Calculations on the recoil ejection of C from the surface of bare TaC(100) (kick along the outward normal to the C atom, which has 5 C-Ta bonds to the surface and is outermost, 0.79 nm² cell at 0 K, one trajectory after a recoil of 9.255 eV) with r²SCAN molecular dynamics yield an upward displacement of the C atom at 51.16 fs of 3.55 Å and an upward displacement of the C atom at 66.25 fs of 4.08 Å.